Calculated properties

Compound & Space group & Case & Theory & Mixing energy [meV atom⁻¹] & Mixing enthalpy interaction parameter [eV per shared site] & Mass density [g/cm³] & (V − V$_{Vegard}$)/V$_{Vegard}$ [%] \\
\hline
Hf$_{0.5}$Mg$_{0.5}$Rh & Pm-3m & configurationally random alloy & DFT (r2SCAN) & -200.3 & -1.602 & 10.61 & 0.2 \\